{"formula": "PtAl4Ge", "sg": "P4/mmm", "xc": "PET-OMat-S (machine-learned potential)", "E_f [eV per atom]": -0.46}
{"formula": "GaAl3As2PSb", "sg": "Pm", "xc": "HSE06", "E_f [eV per atom]": -0.47}
{"formula": "Rb2PdF3Br", "sg": "Amm2", "xc": "HSE06", "remark": "doubtful: it includes the strain energy of another functional's geometry", "E_f [eV per atom]": -2.07}
{"formula": "CdCN2", "sg": "C2/m", "xc": "LDA", "remark": "doubtful: it includes the strain energy of another functional's geometry", "E_f [eV per atom]": -0.06}
{"formula": "Ti2Nb2Ru", "sg": "R-3m", "xc": "MS0", "E_f [eV per atom]": -0.22}
{"formula": "Mg2SnGeAs4", "sg": "I-4", "xc": "PET-OMAD-S (machine-learned potential)", "E_f [eV per atom]": -0.25}
{"formula": "Sr2PtZn", "sg": "Amm2", "xc": "r2SCAN", "E_f [eV per atom]": -0.64}
{"formula": "Sr3AlIn2", "sg": "P4/mmm", "xc": "PET-OMat-S (machine-learned potential)", "E_f [eV per atom]": -0.32}
{"formula": "VSi", "sg": "Pnma", "xc": "HSE06", "E_f [eV per atom]": -0.46}
{"formula": "TaCo2Al", "sg": "P4/mmm", "xc": "PET-OMat-S (machine-learned potential)", "E_f [eV per atom]": -0.39}
{"formula": "Y3Cd2Ag", "sg": "P4/mmm", "xc": "HSE06", "E_f [eV per atom]": -0.39}
{"formula": "MgPbSn4Se5S", "sg": "Pm", "xc": "r2SCAN", "E_f [eV per atom]": -0.61}
{"formula": "Re2SSe3", "sg": "P-3m1", "xc": "LDA", "remark": "doubtful: it includes the strain energy of another functional's geometry", "E_f [eV per atom]": -0.15}
{"formula": "PtZnC4N4", "sg": "P4_2/mcm", "xc": "vdW-DF3-opt1", "E_f [eV per atom]": 0.14}
{"formula": "SrRh2As2", "sg": "I4/mmm", "xc": "r2SCAN", "E_f [eV per atom]": -0.90}
{"formula": "Ag2CuAl", "sg": "Pmmm", "xc": "HSE06", "E_f [eV per atom]": -0.02}